Relaxed structures from a DFT study of Mn on Al's site in ScAl7N8 (Cm)

They can include metastable forms and reference structures, such as a clean host or a free molecule. Learned potentials proposed many of the starting structures, and made any amorphous part.

A periodic cell (Al55MnN64Sc8, charge -2, atomic moments summing to 3.9 μB), relaxed in r2SCAN:
128
Lattice="-10.0372 -6.3218 -0.0035 10.0372 -6.3218 0.0035 0.0141 -6.3218 10.9645" pbc="T T T"
N -2.9 -9.505 0.004
Al 0.026 -9.495 0.032
N 1.967 -9.487 0.01
N -2.722 -6.303 0.016
Sc -0.132 -6.314 0.002
N 2.004 -6.314 0.004
Al 5.024 -6.303 0.04
N 6.987 -6.324 0.02
Sc -5.047 -3.197 0.007
N -2.956 -3.158 0.006
N 1.942 -3.154 0.007
Al 0.021 -3.148 0.033
Al -2.476 -11.053 0.946
Al -2.446 -7.924 0.93
Al 2.525 -7.881 0.937
Al 7.549 -7.915 0.947
Al 2.545 -4.742 0.932
Al 2.561 -11.086 0.95
N -0.588 -10.985 0.999
N -0.548 -8.028 1.016
Al -7.518 -7.892 0.961
N 4.415 -7.802 0.987
N 4.425 -4.812 0.98
Al -2.442 -4.713 0.955
N -0.556 -4.604 1.023
N -0.605 -1.662 0.997
N -5.716 -7.911 1.129
N -5.644 -4.766 1.051
Al 5.03 -7.885 2.747
Al -4.996 -4.762 2.746
Al 5.029 -4.743 2.734
N -3.09 -11.073 2.758
N 1.92 -11.051 2.774
Al 0.022 -11.046 2.754
N -8.146 -7.911 2.784
Al -4.998 -7.885 2.771
N -3.077 -7.886 2.757
Al 0.045 -7.926 2.758
N 1.948 -7.917 2.772
N 6.945 -7.888 2.762
N -3.078 -4.757 2.764
Al 0.046 -4.712 2.76
N 1.95 -4.719 2.77
Al 0.003 -1.593 2.76
Al 2.504 -12.644 3.646
Al -2.517 -9.478 3.638
N -0.632 -9.483 3.556
Al 7.512 -9.486 3.647
N -5.651 -6.315 3.579
Al 2.519 -6.318 3.647
N 4.399 -6.316 3.559
N -0.643 -3.159 3.557
Al -2.461 -12.638 3.659
N -0.547 -12.637 3.669
Al -7.452 -9.469 3.658
N -5.54 -9.483 3.692
Al 2.59 -9.489 3.662
N 4.502 -9.477 3.689
Al -2.435 -6.322 3.651
N -0.512 -6.32 3.668
N -2.959 -12.64 5.482
Al 0.029 -12.64 5.507
N 1.978 -12.639 5.505
Sc 5.025 -12.642 5.493
N -7.975 -9.477 5.482
Al -4.984 -9.471 5.507
N -3.03 -9.475 5.499
Sc 0.002 -9.476 5.483
N 2.071 -9.481 5.488
Al 5.052 -9.483 5.527
N 7.008 -9.488 5.503
Sc 10.033 -9.485 5.484
N -2.941 -6.322 5.48
Al 0.04 -6.322 5.517
N 1.996 -6.323 5.508
Sc 5 -6.328 5.513
Al -2.466 -14.21 6.42
Al 2.552 -14.234 6.431
Al -2.471 -11.074 6.426
Al 7.568 -11.077 6.435
Al -7.478 -11.04 6.431
Al 2.556 -11.048 6.432
N -5.602 -10.939 6.441
Al -2.468 -7.886 6.431
N -0.579 -14.132 6.453
N -0.587 -11.148 6.458
N 4.436 -10.98 6.472
N -5.603 -7.988 6.474
N 4.454 -8.016 6.491
Al 2.578 -7.922 6.452
N -0.589 -7.806 6.473
N -0.588 -4.838 6.47
N -3.043 -14.241 8.216
Al 0.038 -14.209 8.217
N 1.941 -14.212 8.235
N -8.128 -11.062 8.225
Al 0.034 -11.075 8.22
N 1.93 -11.075 8.231
Al -4.999 -11.032 8.206
N -3.076 -11.046 8.23
Al 5.031 -11.047 8.241
N 6.949 -11.048 8.242
Al -5.003 -7.919 8.241
N -3.088 -7.915 8.24
Al 0.019 -7.883 8.234
N 1.908 -7.893 8.237
Al 0.021 -4.755 8.23
Al -4.973 -14.23 8.313
N -5.626 -12.597 8.928
N -0.589 -12.642 8.978
N -5.657 -9.478 9.017
N 4.35 -9.513 8.999
N -0.643 -6.318 9.024
Al -2.433 -15.794 9.145
N -0.516 -15.802 9.139
Al 2.503 -15.809 9.124
Al -7.461 -12.635 9.119
Al -2.478 -12.65 9.114
Al 7.513 -12.64 9.13
Al -2.449 -9.489 9.147
N -0.534 -9.482 9.143
Al 2.497 -9.48 9.126
Al 2.552 -12.639 9.155
N 4.479 -12.647 9.151
Sc -4.987 -15.687 10.921
Mn -4.895 -12.804 10.88
N -7.987 -12.645 10.953
Sc 10.034 -12.644 10.963

A periodic cell (Al55MnN64Sc8, charge -1, atomic moments summing to 4.5 μB), relaxed in r2SCAN:
128
Lattice="-10.0372 -6.3218 -0.0035 10.0372 -6.3218 0.0035 0.0141 -6.3218 10.9645" pbc="T T T"
Sc -5.029 -9.468 -0.001
N -2.944 -9.481 0.005
Al 0.035 -9.49 0.027
N 1.971 -9.486 0.009
N -2.784 -6.322 0.016
N 2.02 -6.322 0.004
Al 5.037 -6.322 0.029
N 6.992 -6.322 0.021
Sc -5.028 -3.176 -0.001
N -2.944 -3.163 0.004
Al 0.034 -3.154 0.027
N 1.971 -3.159 0.009
Al -2.471 -11.05 0.942
Al 2.533 -7.888 0.941
Al 7.567 -7.916 0.946
Al 2.533 -4.757 0.941
Al 2.546 -11.073 0.954
N -0.587 -10.978 0.989
N -0.549 -8.025 1.012
Al -7.492 -7.893 0.951
Al -2.433 -7.925 0.954
N 4.422 -7.805 0.985
N 4.422 -4.838 0.985
Al -2.433 -4.719 0.953
N -0.549 -4.618 1.012
N -0.587 -1.666 0.989
N -5.652 -7.909 1.066
N -5.652 -4.735 1.066
Al 5.036 -7.889 2.745
Al 5.036 -4.755 2.745
N -3.087 -11.076 2.753
N 1.919 -11.051 2.77
Al 0.021 -11.048 2.752
N -8.118 -7.915 2.766
Al -4.988 -7.889 2.764
N -3.074 -7.888 2.762
Al 0.043 -7.928 2.761
N 1.946 -7.919 2.767
N 6.95 -7.889 2.757
Al -4.988 -4.754 2.763
N -3.074 -4.755 2.762
Al 0.043 -4.716 2.76
N 1.946 -4.726 2.768
Al 0.021 -1.596 2.751
N 4.396 -6.322 3.548
Al 2.505 -12.644 3.643
Al -2.514 -9.483 3.642
N -0.632 -9.487 3.553
Al 7.523 -9.482 3.645
N -5.648 -6.322 3.562
Al 2.515 -6.322 3.646
N -0.631 -3.157 3.553
Al -2.448 -12.644 3.654
N -0.534 -12.644 3.664
Al -7.452 -9.477 3.656
N -5.537 -9.487 3.681
Al 2.585 -9.489 3.66
N 4.5 -9.478 3.685
Al -2.435 -6.322 3.656
N -0.514 -6.322 3.668
N -2.955 -12.644 5.479
Al 0.033 -12.644 5.507
N 1.985 -12.644 5.502
Sc 5.02 -12.643 5.491
N -7.973 -9.48 5.478
Al -4.98 -9.475 5.51
N -3.027 -9.479 5.499
Sc -0.004 -9.48 5.483
N 2.064 -9.486 5.481
Al 5.057 -9.49 5.513
N 7.01 -9.486 5.503
Sc 10.033 -9.485 5.487
N -2.946 -6.322 5.482
Al 0.036 -6.322 5.517
N 1.99 -6.322 5.503
Sc 5.007 -6.322 5.487
Al -2.465 -14.21 6.425
Al 2.555 -14.239 6.428
Al -2.464 -11.078 6.425
Al 7.57 -11.079 6.435
Al -7.481 -11.043 6.427
N -5.601 -10.952 6.445
Al 2.555 -11.048 6.428
N 4.436 -8.013 6.448
Al -2.467 -7.886 6.432
Al 2.557 -7.922 6.43
N -0.581 -14.132 6.462
N -0.581 -11.155 6.462
N 4.437 -10.974 6.477
N -5.6 -7.991 6.473
N -0.586 -7.807 6.474
N -0.586 -4.836 6.474
N -3.068 -14.24 8.233
Al 0.046 -14.211 8.219
N 1.948 -14.213 8.234
N -8.11 -11.07 8.229
Al 0.045 -11.077 8.22
N 1.948 -11.075 8.234
Al -4.987 -11.046 8.207
N -3.068 -11.049 8.233
Al 5.045 -11.042 8.24
N 6.957 -11.048 8.246
Al -4.992 -7.923 8.236
N -3.08 -7.918 8.242
Al 0.029 -7.885 8.233
N 1.927 -7.897 8.233
Al 5.05 -7.92 8.21
Al 0.029 -4.759 8.234
N -5.583 -12.644 8.964
N -0.588 -12.644 8.987
N -5.647 -9.488 9.017
N 4.39 -9.477 9.021
N -0.633 -6.322 9.027
Al -2.434 -15.799 9.145
N -0.519 -15.801 9.143
Al 2.511 -15.809 9.123
Al -7.448 -12.644 9.118
Al -2.472 -12.644 9.113
N 4.488 -12.644 9.147
Al 7.522 -12.644 9.13
Al -2.435 -9.489 9.144
N -0.519 -9.486 9.142
Al 2.511 -9.48 9.123
Al 2.565 -12.644 9.152
N -7.961 -12.644 10.955
Mn -4.933 -12.644 10.962
Sc -0.081 -12.644 10.962
Sc 0.01 -6.322 10.958

A periodic cell (Al55MnN64Sc8, charge +1, atomic moments summing to 2.8 μB), relaxed in r2SCAN:
128
Lattice="-10.0372 -6.3218 -0.0035 10.0372 -6.3218 0.0035 0.0141 -6.3218 10.9645" pbc="T T T"
Sc -5.029 -9.465 -0.001
N -2.965 -9.48 0.001
Al 0.03 -9.478 0.028
N 1.998 -9.487 0.027
Mn -5.071 -6.321 0
N -3.128 -6.322 0.002
N 2.091 -6.322 0.005
Al 5.066 -6.322 0.025
N 7.016 -6.322 0.02
Sc -5.029 -3.178 0
N -2.965 -3.163 0.001
Al 0.029 -3.165 0.028
N 1.997 -3.156 0.028
Al -2.462 -11.051 0.945
Al 7.575 -7.915 0.948
Al 2.516 -11.08 0.962
N -0.573 -10.971 0.985
N -0.6 -7.98 0.979
Al -7.522 -7.885 0.959
Al -2.48 -7.932 0.958
Al 2.571 -7.887 0.951
N -5.605 -7.763 1.039
N 4.454 -7.819 0.981
N -5.604 -4.88 1.04
Al 2.57 -4.756 0.951
N 4.454 -4.824 0.98
Al -2.481 -4.712 0.959
N -0.6 -4.664 0.978
N -0.573 -1.672 0.984
Al -4.975 -11.081 2.744
Al -10.009 -7.918 2.749
Al 0.032 -7.916 2.746
Al 5.062 -7.883 2.747
Al 0.031 -4.728 2.746
N -3.069 -11.077 2.755
N 1.941 -11.054 2.764
Al 0.028 -11.047 2.753
N -8.096 -7.912 2.76
Al -4.97 -7.872 2.805
N -3.076 -7.885 2.762
N 1.941 -7.917 2.75
N 6.969 -7.889 2.759
Al -4.969 -4.77 2.806
N -3.076 -4.758 2.762
N 1.941 -4.727 2.751
N -0.62 -9.48 3.54
N 4.397 -6.322 3.534
N -0.62 -3.163 3.539
Al -2.5 -9.486 3.643
Al 7.538 -9.48 3.647
N -5.644 -6.321 3.578
Al 2.512 -6.322 3.64
Al -2.432 -12.644 3.661
N -0.515 -12.643 3.667
Al 2.507 -12.644 3.661
Al -7.456 -9.486 3.656
N -5.535 -9.482 3.656
Al 2.582 -9.48 3.66
N 4.502 -9.483 3.66
Al -2.423 -6.322 3.667
N -0.513 -6.322 3.665
N -2.948 -12.644 5.482
Al 0.041 -12.644 5.519
N 1.993 -12.644 5.509
Sc 5.024 -12.644 5.517
N -7.965 -9.48 5.476
Al -4.974 -9.477 5.508
N -3.022 -9.48 5.494
Sc 0.002 -9.484 5.48
N 2.072 -9.486 5.48
Al 5.063 -9.488 5.511
N 7.016 -9.486 5.498
Sc 10.039 -9.482 5.483
N -2.942 -6.322 5.483
Al 0.048 -6.322 5.514
N 2 -6.322 5.497
Sc 5.016 -6.322 5.476
Al -2.455 -14.212 6.418
Al 2.555 -14.24 6.435
Al -2.455 -11.075 6.418
Al 7.584 -11.078 6.432
Al -7.477 -11.046 6.417
Al 2.555 -11.047 6.435
Al -2.453 -7.887 6.429
Al 2.56 -7.92 6.42
N -0.574 -14.131 6.477
N -0.575 -11.156 6.476
N -5.595 -10.962 6.455
N 4.44 -10.963 6.485
N -5.597 -8.002 6.481
N 4.443 -8.004 6.458
N -0.57 -7.809 6.472
N -0.57 -4.834 6.472
N -3.07 -14.246 8.23
Al 0.035 -14.204 8.236
Al -9.995 -11.08 8.226
N -8.082 -11.074 8.235
Al 0.034 -11.083 8.236
N 1.945 -11.08 8.25
Al -4.967 -11.019 8.197
N -3.069 -11.042 8.231
Al 5.067 -11.046 8.239
N 6.975 -11.048 8.245
Al -4.97 -7.92 8.235
N -3.062 -7.919 8.241
Al 0.042 -7.886 8.229
N 1.955 -7.892 8.238
Al 5.07 -7.948 8.2
N 1.946 -14.208 8.25
N -0.64 -12.644 9.047
N -5.632 -9.485 9.037
N 4.405 -9.482 9.04
N -0.609 -6.322 9.031
Al -2.424 -15.807 9.14
N -0.508 -15.805 9.149
Al 2.517 -15.802 9.125
Al -7.456 -12.644 9.109
N -5.518 -12.645 9.066
Al -2.523 -12.644 9.089
Al 2.602 -12.644 9.14
N 4.516 -12.644 9.146
Al 7.541 -12.644 9.127
Al -2.424 -9.481 9.14
N -0.508 -9.482 9.149
Al 2.517 -9.486 9.125
N -7.92 -12.644 10.949
Sc 0.044 -12.644 10.959
Sc 0.014 -6.321 10.956

A periodic cell (Al55MnN64Sc8, charge +3, atomic moments summing to 1 μB), relaxed in r2SCAN:
128
Lattice="-10.0372 -6.3218 -0.0035 10.0372 -6.3218 0.0035 0.0141 -6.3218 10.9645" pbc="T T T"
N -2.987 -9.484 0
Al 0.027 -9.473 0.026
N 2.007 -9.482 0.024
N -8.014 -6.322 0.001
Mn -5.016 -6.322 0.023
N -3.202 -6.321 0.034
N 2.1 -6.322 0.003
Al 5.07 -6.322 0.021
N 7.027 -6.322 0.018
Sc 9.957 -6.321 0.003
N -2.988 -3.16 0
Al 0.026 -3.17 0.025
N 2.006 -3.162 0.025
Al 2.437 -11.084 0.946
Al -7.601 -7.882 0.942
Al -2.474 -11.05 0.953
N -0.583 -10.949 0.993
Al -2.465 -7.978 0.977
N -0.606 -7.974 0.979
Al 2.571 -7.879 0.957
Al 7.563 -7.915 0.957
N 4.458 -7.82 0.983
N -5.603 -7.675 0.977
N -5.603 -4.97 0.978
Al 2.571 -4.764 0.957
N 4.458 -4.823 0.983
Al -2.465 -4.666 0.977
N -0.606 -4.67 0.979
N -0.583 -1.694 0.992
Al -4.973 -11.091 2.748
N -3.073 -11.078 2.76
Al 0.016 -11.04 2.759
N 1.939 -11.047 2.756
N -8.099 -7.919 2.752
Al -4.955 -7.891 2.811
N -3.081 -7.889 2.759
Al 0.033 -7.914 2.753
N 1.94 -7.914 2.751
Al 5.064 -7.875 2.751
N 6.965 -7.888 2.764
Al -4.954 -4.753 2.812
N -3.081 -4.755 2.759
Al 0.033 -4.729 2.753
N 1.94 -4.729 2.751
Al 0.015 -1.604 2.758
N -0.625 -9.473 3.546
N -5.667 -6.322 3.502
N 4.393 -6.322 3.541
N -0.625 -3.17 3.546
Al 2.47 -12.644 3.647
N -5.542 -9.479 3.643
N 4.495 -9.486 3.647
Al 2.507 -6.322 3.643
Al -2.434 -12.644 3.663
N -0.514 -12.644 3.667
Al -7.466 -9.491 3.657
Al -2.501 -9.497 3.654
Al 2.571 -9.474 3.66
Al 7.537 -9.469 3.658
Al -2.418 -6.322 3.669
N -0.517 -6.322 3.663
N -2.956 -12.644 5.484
Al 0.037 -12.644 5.52
N 1.997 -12.643 5.5
Sc 5.003 -12.643 5.483
N -7.961 -9.482 5.479
Al -4.982 -9.481 5.514
N -3.036 -9.483 5.499
Sc 0.002 -9.486 5.484
N 2.077 -9.483 5.482
Al 5.056 -9.483 5.517
N 7.002 -9.482 5.502
Sc 10.038 -9.48 5.488
N -2.963 -6.322 5.479
Al 0.045 -6.322 5.512
N 1.998 -6.322 5.5
Sc 5.011 -6.322 5.48
Al -2.461 -14.21 6.415
Al 2.553 -14.239 6.432
Al -2.461 -11.077 6.415
Al 7.577 -11.077 6.43
Al -7.49 -11.05 6.421
Al 2.554 -11.048 6.432
Al -2.46 -7.888 6.427
Al 2.548 -7.916 6.424
N -0.583 -14.128 6.483
N -0.583 -11.159 6.483
N -5.602 -10.973 6.484
N 4.443 -10.973 6.473
N -5.595 -7.992 6.469
N 4.435 -7.992 6.488
N -0.574 -7.811 6.469
N -0.574 -4.834 6.469
N -3.085 -14.243 8.244
Al 0.033 -14.207 8.236
N 1.941 -14.202 8.246
N -8.079 -11.074 8.244
Al 0.033 -11.08 8.236
N 1.941 -11.085 8.245
Al 5.068 -11.063 8.228
Al -4.967 -10.975 8.214
N -3.084 -11.044 8.244
N 6.97 -11.046 8.241
Al 5.07 -7.99 8.218
Al -4.97 -7.902 8.225
N -3.067 -7.919 8.238
Al 0.03 -7.888 8.227
N 1.958 -7.891 8.248
Al 0.03 -4.755 8.227
N -5.637 -9.46 9.043
N 4.399 -9.505 9.046
N -0.612 -6.322 9.018
Al -2.427 -15.816 9.142
Al 2.508 -15.789 9.121
Al -7.539 -12.643 9.145
Al -2.51 -12.644 9.052
N -0.652 -12.644 9.055
Al 2.605 -12.644 9.139
N 4.518 -12.643 9.147
Al 7.538 -12.644 9.116
Al -2.427 -9.47 9.142
Al 2.507 -9.499 9.121
N -0.512 -15.803 9.153
N -5.517 -12.643 9.237
N -0.512 -9.484 9.153
Sc 5.003 -15.809 10.965
Sc 0.063 -12.644 10.962
Sc 5.003 -9.48 10.964

A periodic cell (Al55MnN64Sc8, atomic moments summing to 3.7 μB), relaxed in r2SCAN:
128
Lattice="-10.0372 -6.3218 -0.0035 10.0372 -6.3218 0.0035 0.0141 -6.3218 10.9645" pbc="T T T"
Sc -5.039 -9.46 0.006
N -2.967 -9.478 0.003
Al 0.034 -9.488 0.029
N 1.987 -9.49 0.018
Mn -4.995 -6.323 0.032
N -2.889 -6.324 0.01
N 2.045 -6.322 0.003
Al 5.047 -6.322 0.03
N 7.003 -6.322 0.02
Sc -5.038 -3.183 0.006
N -2.966 -3.167 0.003
Al 0.035 -3.156 0.03
N 1.988 -3.153 0.02
Al -2.475 -11.045 0.946
Al 2.541 -7.886 0.944
Al 2.541 -4.758 0.944
Al 2.51 -11.087 0.956
N -0.589 -10.971 0.991
N -0.563 -8.014 1
Al -7.527 -7.878 0.954
Al -2.442 -7.92 0.951
Al 7.562 -7.922 0.95
N -5.645 -7.794 1.045
N 4.432 -7.817 0.983
N -5.647 -4.849 1.044
N 4.432 -4.826 0.983
Al -2.443 -4.726 0.95
N -0.564 -4.631 0.999
N -0.588 -1.672 0.991
Al -4.99 -11.078 2.745
Al 5.046 -7.886 2.748
N -3.082 -11.076 2.757
N 1.923 -11.053 2.768
Al 0.018 -11.047 2.755
N -8.114 -7.912 2.765
Al -4.978 -7.873 2.783
N -3.076 -7.885 2.76
Al 0.04 -7.924 2.754
N 1.947 -7.919 2.762
N 6.954 -7.889 2.761
Al -4.979 -4.769 2.782
N -3.077 -4.759 2.759
Al 0.04 -4.719 2.754
N 1.947 -4.725 2.762
Al 0.018 -1.596 2.755
N -0.629 -9.482 3.549
N 4.394 -6.321 3.542
N -0.63 -3.161 3.549
Al -2.51 -9.482 3.643
Al 7.527 -9.483 3.646
N -5.65 -6.321 3.572
Al 2.511 -6.322 3.645
Al -2.446 -12.644 3.662
N -0.531 -12.643 3.668
Al 2.5 -12.644 3.654
Al -7.457 -9.478 3.657
N -5.538 -9.479 3.661
Al 2.581 -9.487 3.66
N 4.499 -9.485 3.664
Al -2.428 -6.322 3.662
N -0.512 -6.321 3.664
N -2.954 -12.643 5.484
Al 0.032 -12.643 5.515
N 1.985 -12.643 5.507
Sc 5.019 -12.643 5.505
N -7.969 -9.479 5.478
Al -4.98 -9.477 5.508
N -3.029 -9.48 5.497
Sc -0.002 -9.481 5.481
N 2.069 -9.486 5.481
Al 5.057 -9.488 5.511
N 7.008 -9.485 5.5
Sc 10.035 -9.484 5.484
N -2.947 -6.322 5.483
Al 0.039 -6.321 5.514
N 1.993 -6.322 5.501
Sc 5.011 -6.322 5.484
Al -2.462 -14.21 6.426
Al 2.555 -14.239 6.431
Al -2.462 -11.077 6.426
Al 7.576 -11.077 6.433
Al -7.481 -11.044 6.424
Al 2.555 -11.047 6.432
Al -2.462 -7.888 6.429
Al 2.557 -7.921 6.428
N -0.579 -14.134 6.469
N -0.579 -11.152 6.469
N -5.598 -10.957 6.453
N 4.439 -10.967 6.48
N -5.599 -7.997 6.476
N 4.439 -8.008 6.456
N -0.58 -7.808 6.472
N -0.58 -4.835 6.471
N -3.069 -14.241 8.235
Al 0.043 -14.209 8.226
N 1.951 -14.214 8.242
Al -10.005 -11.079 8.226
N -8.1 -11.072 8.232
Al 0.043 -11.078 8.227
N 1.95 -11.073 8.242
Al -4.978 -11.044 8.208
N -3.068 -11.048 8.236
Al 5.051 -11.041 8.24
N 6.96 -11.048 8.243
Al -4.985 -7.923 8.236
N -3.077 -7.917 8.24
Al 0.032 -7.886 8.23
N 1.936 -7.894 8.236
Al 5.059 -7.921 8.212
N -5.561 -12.643 9.037
N -0.598 -12.644 9.004
N -5.636 -9.489 9.033
N 4.401 -9.476 9.038
N -0.627 -6.322 9.02
Al -2.435 -15.803 9.142
N -0.517 -15.804 9.148
Al 2.515 -15.809 9.124
Al -7.454 -12.644 9.12
Al -2.481 -12.645 9.112
Al 2.579 -12.644 9.146
N 4.5 -12.643 9.149
Al 7.528 -12.644 9.124
Al -2.435 -9.485 9.142
N -0.517 -9.483 9.149
Al 2.515 -9.478 9.126
N -7.977 -12.644 10.952
Sc -0.038 -12.645 10.961
Sc 10.023 -12.644 10.959

A periodic cell (Al27MnN32Sc4, charge +3, net moment 1 μB), relaxed in HSE06 with forces of up to 0.11 eV/Å left:
64
Lattice="-5.0116 6.3218 5.4805 5.0116 6.3218 -5.4805 -5.0257 6.3218 -5.484" pbc="T T T"
Al 0.012 11.049 -8.214
N -0.626 9.492 -7.396
Al -2.515 9.465 -7.317
Al -2.423 12.635 -7.301
N -0.516 12.636 -7.301
Mn 0.049 6.315 -5.461
Al -4.995 9.481 -5.455
N -3.018 9.466 -5.46
Sc -0.023 9.475 -5.481
N 2.033 9.486 -5.482
N -2.982 12.635 -5.493
Al -4.995 15.791 -5.455
N -3.018 15.804 -5.461
N 1.835 6.314 -5.443
N -0.553 7.655 -4.519
Al -2.557 7.873 -4.543
N -5.618 7.979 -4.509
Al 2.554 7.982 -4.505
N -5.604 10.98 -4.487
Al -2.47 11.079 -4.549
N -0.578 11.132 -4.5
Al -2.47 14.191 -4.549
N -5.604 14.292 -4.487
N -5.619 17.292 -4.508
N -3.078 4.714 -2.741
Al 0.073 4.738 -2.68
N 1.945 4.743 -2.719
Al -5 7.9 -2.734
N -3.078 7.913 -2.741
Al 0.073 7.889 -2.678
N 1.945 7.883 -2.719
Al -4.97 10.97 -2.747
N -3.086 11.038 -2.729
Al 0.022 11.076 -2.733
N -3.085 14.234 -2.729
Al -4.97 14.301 -2.747
N -0.648 6.313 -2
Al -2.552 6.314 -1.857
N -5.639 9.458 -1.915
Al -2.518 12.636 -1.922
N -0.653 12.635 -1.917
Al -2.443 3.158 -1.826
N -0.522 3.161 -1.834
Al -7.527 9.484 -1.838
Al -2.444 9.47 -1.827
N -0.523 9.466 -1.834
Al -7.516 12.636 -1.816
N -5.498 12.636 -1.705
Al -4.978 6.314 0.028
N -3.015 6.314 0.005
Sc -0.02 6.314 -0.01
Sc -5.035 9.475 0
N -2.978 9.463 -0.002
N -7.984 12.635 0.003
Sc -0.01 12.635 -0.003
Al -2.473 4.73 0.948
Al -2.472 7.897 0.948
Al -7.568 11.075 0.938
N -5.589 7.818 0.981
Al -2.457 10.968 0.976
N -5.565 11.295 0.959
Al -4.989 7.872 2.748
N -3.066 4.757 2.77
N -3.065 7.871 2.77

A periodic cell (Al27MnN32Sc4, charge +2, net moment 2 μB), relaxed in HSE06 with forces of up to 0.12 eV/Å left:
64
Lattice="-5.0116 6.3218 5.4805 5.0116 6.3218 -5.4805 -5.0257 6.3218 -5.484" pbc="T T T"
Al 0.017 11.058 -8.223
N -0.627 9.5 -7.405
Al -2.517 9.477 -7.324
Al -2.43 12.642 -7.301
N -0.519 12.642 -7.304
Mn 0.004 6.32 -5.457
N 1.852 6.32 -5.462
Al -4.998 9.485 -5.459
N -3.024 9.471 -5.464
Sc -0.009 9.495 -5.491
N 2.046 9.491 -5.49
Sc -5.033 12.642 -5.475
N -2.966 12.642 -5.486
Al -4.999 15.799 -5.459
N -3.025 15.813 -5.464
N -0.555 7.713 -4.533
Al -2.527 7.879 -4.544
N -5.622 7.979 -4.514
Al 2.542 7.962 -4.518
N -5.605 10.976 -4.484
Al -2.467 11.081 -4.545
N -0.58 11.142 -4.499
Al -2.467 14.204 -4.545
N -5.605 14.308 -4.484
N -5.622 17.305 -4.514
N -3.073 4.73 -2.741
Al 0.059 4.774 -2.688
N 1.943 4.753 -2.724
Al -4.996 7.905 -2.742
N -3.074 7.91 -2.741
Al 0.058 7.867 -2.688
N 1.943 7.887 -2.724
Al -4.97 10.987 -2.744
N -3.083 11.044 -2.73
Al 0.022 11.081 -2.734
N -3.082 14.24 -2.729
Al -4.969 14.297 -2.744
N -0.624 6.321 -1.935
N -5.64 9.462 -1.925
Al -2.524 12.642 -1.893
N -0.649 12.642 -1.918
Al -2.436 3.166 -1.834
N -0.518 3.173 -1.84
Al -2.515 6.32 -1.841
Al -7.53 9.485 -1.844
Al -2.439 9.475 -1.833
N -0.521 9.467 -1.84
Al -7.498 12.642 -1.823
N -5.514 12.642 -1.749
Al -4.979 6.321 0.029
N -3.026 6.32 0.013
Sc -5.022 9.468 -0.011
N -2.966 9.471 -0.008
N -7.972 12.642 -0.004
Al -2.469 4.734 0.947
Al -2.469 7.906 0.947
Al -7.538 11.083 0.936
N -5.566 11.249 0.948
N -5.592 7.821 0.982
Al -2.469 11 0.962
Al -4.989 7.88 2.747
N -3.07 4.762 2.766
N -3.069 7.879 2.766
Sc -5.007 6.32 5.473

A periodic cell (Al27MnN32Sc4, charge +1, net moment 3 μB), relaxed in HSE06 with forces of up to 0.11 eV/Å left:
64
Lattice="-5.0116 6.3218 5.4805 5.0116 6.3218 -5.4805 -5.0257 6.3218 -5.484" pbc="T T T"
Al 0.007 11.054 -8.217
N -0.627 9.486 -7.41
Al -2.516 9.474 -7.326
Al -2.439 12.642 -7.299
N -0.528 12.642 -7.298
Mn -0.037 6.32 -5.478
Al -4.996 9.466 -5.461
N -3.023 9.465 -5.462
Sc -0.015 9.469 -5.483
N 2.043 9.475 -5.485
Sc -5.032 12.642 -5.454
N -2.964 12.642 -5.482
Al -4.996 15.818 -5.461
N -3.023 15.819 -5.462
N -0.57 7.759 -4.452
Al -2.489 7.881 -4.522
Al 2.532 7.928 -4.524
N -5.62 7.96 -4.513
N -5.609 10.949 -4.51
Al -2.463 11.076 -4.546
N -0.577 11.138 -4.505
Al -2.463 14.208 -4.546
N -5.609 14.335 -4.51
N -5.62 17.324 -4.513
Al -4.978 11.011 -2.764
Al -4.978 14.272 -2.765
N -3.088 4.732 -2.726
Al 0.044 4.77 -2.675
N 1.941 4.752 -2.715
Al -5.005 7.908 -2.736
N -3.088 7.908 -2.727
Al 0.044 7.871 -2.675
N 1.941 7.887 -2.715
N -3.078 11.037 -2.74
Al 0.018 11.081 -2.738
N -3.078 14.248 -2.74
N -0.626 6.32 -1.896
N -5.64 9.476 -1.929
Al -7.451 12.642 -1.863
N -5.514 12.642 -1.899
Al -2.535 12.642 -1.883
N -0.646 12.642 -1.918
Al -2.442 3.163 -1.829
N -0.523 3.157 -1.826
Al -2.515 6.32 -1.829
Al -7.529 9.488 -1.846
Al -2.443 9.478 -1.829
N -0.524 9.483 -1.826
Al -4.981 6.32 0.029
N -3.031 6.32 0.023
Sc -5.027 9.494 -0.003
N -2.97 9.488 -0.004
Sc -9.99 12.642 -0.02
N -7.911 12.642 -0.019
N -3.126 12.642 -0.006
Al -2.469 4.721 0.94
Al -2.469 7.92 0.94
N -5.589 7.825 0.976
Al -2.479 11.035 0.956
Al -7.501 11.081 0.958
N -5.582 11.203 1.028
Al -4.993 7.88 2.743
N -3.078 4.756 2.755
N -3.077 7.884 2.755
